First-principles data

According to DFT-HSE06, CrBe31C16 (I-43m) has a calculated band gap of 0.00 eV.